Calculated properties

With r²SCAN, we obtain for the (011) face of orthorhombic Mn₂Os₃Si (space group Immm, no. 71) a work function Φ of 4.37 eV.